Simulation summary

According to r2SCAN+rVV10, C15H11CuN11 (P-1) has an electrons per atom (filled shells, Cu 3d) of 9.3, a band centre from the valence band top (filled shells, Cu 3d) of -2.12 eV, an electrons per atom (filled shells, C 2p) of 2.5, a band centre from the valence band top (filled shells, C 2p) of -5.50 eV, an electrons per atom (filled shells, N 2p) of 3.3 and a band centre from the valence band top (filled shells, N 2p) of -4.60 eV.

At the r2SCAN level, Y₄PtTeS₂ (P2/m) shows an electrons per atom (filled shells, Te 5p) of 4.5, a band centre from the Fermi level (filled shells, Te 5p) of -4.17 eV, an electrons per atom (filled shells, S 3p) of 4.7 and a band centre from the Fermi level (filled shells, S 3p) of -5.04 eV.

At the r2SCAN level, Na₃La₉O₃(BO₃)₈ (P-62m) shows an electrons per atom (filled shells, La 5d) of 1.1, a band centre from the valence band top (filled shells, La 5d) of -2.64 eV, an electrons per atom (filled shells, La 4f) of 0.2, a band centre from the valence band top (filled shells, La 4f) of -1.65 eV, an electrons per atom (filled shells, B 2p) of 1.0 and a band centre from the valence band top (filled shells, B 2p) of -4.25 eV.

At the r2SCAN level, SrPdSn (P-62m) shows an electrons per atom (filled shells, Pd 4d) of 9.5, a band centre from the Fermi level (filled shells, Pd 4d) of -3.01 eV, an electrons per atom (filled shells, Sn 5s) of 1.6, a band centre from the Fermi level (filled shells, Sn 5s) of -7.25 eV, an electrons per atom (filled shells, Sn 5p) of 3.1 and a band centre from the Fermi level (filled shells, Sn 5p) of -2.41 eV.

According to r2SCAN, ScPt5Sb (P4/mmm) has an electrons per atom (filled shells, Sc 3d) of 1.8, a band centre from the Fermi level (filled shells, Sc 3d) of -3.47 eV, an electrons per atom (filled shells, Pt 5d) of 9.0, a band centre from the Fermi level (filled shells, Pt 5d) of -3.61 eV, an electrons per atom (filled shells, Sb 5s) of 1.6 and a band centre from the Fermi level (filled shells, Sb 5s) of -10.90 eV.

According to r2SCAN, Y6P3TeS2 (C2/m) has an electrons per atom (filled shells, Y 4d) of 2.1, an electrons per atom (filled shells, P 3p) of 4.0, a band centre from the Fermi level (filled shells, P 3p) of -3.38 eV, an electrons per atom (filled shells, Te 5s) of 1.6, a band centre from the Fermi level (filled shells, Te 5s) of -12.73 eV and an electrons per atom (filled shells, Te 5p) of 4.5.

According to r2SCAN, Ba₂Pt₄Ge₃Bi (P-4m2) has an electrons per atom (filled shells, Ge 4p) of 2.9, a band centre from the Fermi level (filled shells, Ge 4p) of -3.51 eV, an electrons per atom (filled shells, Bi 6s) of 1.8, a band centre from the Fermi level (filled shells, Bi 6s) of -11.33 eV, an electrons per atom (filled shells, Bi 6p) of 3.4 and a band centre from the Fermi level (filled shells, Bi 6p) of -3.49 eV.

According to r2SCAN, V2Ni8Ge (C2/m) has an electrons per atom (filled shells, Ge 4p) of 3.2 and a band centre from the Fermi level (filled shells, Ge 4p) of -4.83 eV.

At the r2SCAN level, Ti₂NiRh₂ (Cmc2₁) shows an electrons per atom (filled shells, Ti 3d) of 2.8, a band centre from the Fermi level (filled shells, Ti 3d) of -2.65 eV, an electrons per atom (filled shells, Ni 3d) of 8.8, a band centre from the Fermi level (filled shells, Ni 3d) of -2.17 eV, an electrons per atom (filled shells, Rh 4d) of 8.3 and a band centre from the Fermi level (filled shells, Rh 4d) of -3.35 eV.

At the r2SCAN+rVV10 level, AuPSe (Pca21) shows an electrons per atom (filled shells, Au 5d) of 9.4, a band centre from the valence band top (filled shells, Au 5d) of -5.01 eV, an electrons per atom (filled shells, P 3p) of 3.4, a band centre from the valence band top (filled shells, P 3p) of -3.72 eV, an electrons per atom (filled shells, Se 4p) of 4.4 and a band centre from the valence band top (filled shells, Se 4p) of -3.89 eV.

According to r2SCAN, AgHgRhCl₆ (P-31c) has an electrons per atom (filled shells, Cl 3p) of 5.4 and a band centre from the valence band top (filled shells, Cl 3p) of -2.80 eV.

At the r2SCAN level, Ca3Rh2Ge7 (Cmmm) shows an electrons per atom (filled shells, Rh 4d) of 8.5, a band centre from the Fermi level (filled shells, Rh 4d) of -3.08 eV, an electrons per atom (filled shells, Ge 4s) of 1.6, a band centre from the Fermi level (filled shells, Ge 4s) of -8.50 eV, an electrons per atom (filled shells, Ge 4p) of 2.9 and a band centre from the Fermi level (filled shells, Ge 4p) of -3.07 eV.

According to r2SCAN, YPu5P6 (C2/m) has an electrons per atom (filled shells, Y 4d) of 1.8, an electrons per atom (filled shells, Pu 6d) of 2.4, an electrons per atom (filled shells, Pu 5f) of 5.2, a band centre from the Fermi level (filled shells, Pu 5f) of -1.21 eV, an electrons per atom (filled shells, P 3p) of 3.6 and a band centre from the Fermi level (filled shells, P 3p) of -2.41 eV.

At the r2SCAN+rVV10 level, Cs₂Te₃ (Cmc2₁) shows an electrons per atom (filled shells, Cs 5p) of 6.0, a band centre from the valence band top (filled shells, Cs 5p) of -8.40 eV, an electrons per atom (filled shells, Te 5s) of 1.9, a band centre from the valence band top (filled shells, Te 5s) of -10.35 eV, an electrons per atom (filled shells, Te 5p) of 4.5 and a band centre from the valence band top (filled shells, Te 5p) of -1.71 eV.

According to r2SCAN, NiRhS₄ (P2₁/c) has an electrons per atom (filled shells, Ni 3d) of 8.6, a band centre from the Fermi level (filled shells, Ni 3d) of -2.95 eV, an electrons per atom (filled shells, Rh 4d) of 8.0, a band centre from the Fermi level (filled shells, Rh 4d) of -3.80 eV, an electrons per atom (filled shells, S 3p) of 4.2 and a band centre from the Fermi level (filled shells, S 3p) of -5.67 eV.

According to r2SCAN, Ca₃Ag₄Al₄ (I-43m) has an electrons per atom (filled shells, Ag 4d) of 9.8, a band centre from the Fermi level (filled shells, Ag 4d) of -5.71 eV, an electrons per atom (filled shells, Al 3p) of 2.9 and a band centre from the Fermi level (filled shells, Al 3p) of -2.93 eV.